crystal & space group & method & result \\
\hline
Pb5Zr4TiO15 & Cm & r²SCAN & shear modulus 53.2 GPa; Young's modulus 140 GPa; Poisson ratio 0.31; density 7.80 g/cm³; hydrostatic bulk modulus 123 GPa; universal anisotropy index 0.62 \\
Ga7 Mg3 & C2/m & r²SCAN & volume 18.0 Å³ per atom \\